Calculations on F on O's site next to F on O's site in theta-Al2O3 (C2/m) (charge +1, spin 1/2, on the O site with 3 Al at a mean 1.83 Å and the O site with 3 Al at a mean 1.79 Å, about C1 symmetry, nucleus: Al with 3 O at 1.75 to 1.80 Å and 1 F at 1.98 Å, 2.71 Å from the atom with the most spin) with HSE (remark: this charge is never the stable one) yield a ²⁷Al quadrupolar coupling constant of 17.7 MHz, a nuclear quadrupole coupling asymmetry η of 0.41, a site spin magnetisation (Voronoi-cell integration) of 0.237 electrons, a s-orbital spin population in the atom's PAW sphere of 0.039 electrons, a PAW-sphere p spin population of the atom of 0.048 electrons and an atomic d spin population ρ_d (PAW sphere) of 0.018 electrons.
With PBEsol on HSE06 geometries, we obtain for a Ni dopant on an Al site in wurtzite aluminium nitride (charge -1, spin 1, about Cs symmetry, nucleus: Al with 4 N at 1.86 to 1.90 Å, 3.04 Å from the atom with the most spin) a ²⁷Al quadrupolar coupling constant of -2.36 MHz and a site spin magnetisation (Voronoi-cell integration) of 0.005 electrons.